DFT results

Al2Se3 in Cc, no. 9, (001)-plane biaxial strain: -2% by r²SCAN -> maximum first-shell bond length around aluminum 2.451 Å, out-of-plane strain normal to (001) 0.713 %